| Formula | Case | Functional | Remark | Result |
|---|---|---|---|---|
| gaseous B(NMe3)⁺ | singlet, cation of: (trimethylamine)boron | ωB97X-D3(BJ) | - | Hirshfeld charge on the B atom 0.21 e; Hirshfeld charge on the trimethylamine ligand 0.79 e |
| amorphous InGaZnO4 with 6.9 OH per nm² | reaction O-H* + In(acac)3 → O-In(acac)2* + Hacac (first ligand exchange), 1.16 nm² cell | ωB97M-V//r2SCAN+rVV10 | not checked against measurements; one patch of a glass that a learned potential made | adsorption energy before reaction (negative if bound) -2.00 eV; reaction energy (from the separated reactants to the separated products) -1.13 eV; reaction energy (from the separated reactants to the adsorbed products, before desorption) -1.45 eV; desorption energy of the gaseous product 0.33 eV |
| gas-phase reaction MoHF5 → MoF4 + HF | - | transition-state theory on r2SCAN-D4//PBE0-D3(BJ) | not checked against measurements; the products need a change of spin | log10 of the high-pressure rate constant in s⁻¹ (200 °C) 3.7; log10 of the high-pressure rate constant in s⁻¹ (300 °C) 5.5; log10 of the high-pressure rate constant in s⁻¹ (400 °C) 6.7 |
| amorphous In₃GaZn₂O₈ with an amorphous HfO₂ overlayer | O atom (bonded to 1 Sn at 2.06 Å, 1 Zn at 2.22 Å and 2 In at 2.25 to 2.40 Å; bonded to the added Sn; 4.5 Å into the amorphous In3GaZn2O8 from the interface) at Sn on In's site with added H (charge +2; 4.4 Å into the amorphous In3GaZn2O8 from the interface) in a stack | PBEsol ΔSCF on HSE06 geometries | atoms' shifts narrowly missed their lab check; one small model of the interface | core-level O 1s binding-energy shift (relative to the same atom without the defect) 0.59 eV; initial-state part of the O 1s shift (relative to the same atom without the defect) 0.72 eV; final-state (screening) part of the O 1s shift (relative to the same atom without the defect) -0.13 eV |